With DFT (PBEsol), we obtain for a Sc-for-Ca substitution (16-fold site) in Ca3Au2Ga7 (space group C2/m, monoclinic) (substitution level 1/9) a ΔE_sub of 0.0 eV.